Crystal  Symmetry  System  Method  Remark  Total magnetic moment per atom [μ_B/atom]  lab value
Al₄Co₅  I4/mmm, no. 139  lattice parameters set to Fe₄Co₅ values  HSE06  -  0.85  -
CoFe₃Ni₈  Cmmm, no. 65  (001) biaxial strain, ε = +1%  HSE06  -  1.49  -
Co₂NiPt  P4/mmm, no. 123  (001) biaxial strain, ε = -2.4%  PBEsol  -  1.12  -
EuPd  Cmcm, no. 63  -  optPBE-vdW  -  3.46  -
Fe₂Mn₂NiPdPt₂  C2/m, no. 12  -  LDA  -  1.80  -
Gd2AgZn  P4/mmm  -1% biaxial strain in the (001) plane  r2SCAN  -  3.77  -
Gd₃In₅O₁₂  Ia3̄d, no. 230  -  HSE06  -  1.05  -
Cl₆MnRu  C2/m, no. 12  -  r2SCAN+rVV10  -  0.86  -
AsCr  I4₁md, no. 109  lattice parameters set to VAs values  WC  -  0.56  AsCr (zincblende, F-43m): saturation moment per atom = 1.5 μB (film, 300 K, epitaxial on GaAs(001), field in plane, SQUID magnetometry)
EuLaO₆Ti₂  P4/mmm, no. 123  -  HSE06  -  0.72  -
Ca2RuZnO6  I4/m  -  PBEsol+SOC  -  0.20  -
Co₇Mo₃TaW₂  R3m, no. 160  -  PBEsol  -  0.12  -
AuIrMnV  Pmmm, no. 47  -  LDA  doubtful  0.40  -
VS2  P-3m1  on the lattice of SeS2  rev-vdW-DF2  -  0.34  -
MnPd2PtNi4  P4/mmm  -  AM05+SOC  -  0.82  -
BaFeO₆SrY  F4̄3m, no. 216  -  WC  -  0.30  -
BaMn₂NP  Cmcm, no. 63  under 10 GPa  HSE06  not the ground state; doubtful: the result may owe much to the strain of another method's geometry  1.22  -
Ni₂Rh₅  I4/mmm, no. 139  under 8 GPa  PBEsol  doubtful  0.00  -
SSiU  P4/nmm, no. 129  -  LDA  -  0.48  -
Fe2CoPt2Ni3  Pmmm  at 4 GPa  PBEsol  -  1.28  -
IrMoO₆Ru  P3m1, no. 156  -  MS1  -  0.21  -
Mn₃Ta₂V  P6₃/mmc, no. 194  -  r2SCAN  doubtful  0.69  -
AlCo₃CuTi  Amm2, no. 38  -  r2SCAN  -  0.62  -
Bi₂Ni₉Zn  P4/mmm, no. 123  lattice parameters set to Ni₉ZnSb₂ values  HSE06  -  0.15  -
CoRu₂Sb  Fm3̄m, no. 225  (111) biaxial strain, ε = +3%  WC  -  0.68  -
NbVBr6  Fm-3m  at 1 GPa  PBEsol  -  0.24  -
CoGaTe₈V₃  R3m, no. 160  -  vdW-DF-C09  doubtful: the cell's symmetry or starting geometry may have kept it from a lower structure  0.37  -
C8H5NiS5  P21  at 6 GPa  r2SCAN+rVV10  -  0.05  -
Ba₂LaO₆Ru  P1̄, no. 2  -  HLE17  -  0.30  -
AlCrF₆  Fm3̄m, no. 225  -  SCAN  -  0.38  -
Co₂ErZr  Fm3̄m, no. 225  (110) biaxial strain, ε = +3%  HISS  -  1.08  -
Fe₃Mn₃Ni₂Pt₂  P4mm, no. 99  under 3 GPa  PBEsol  -  1.77  -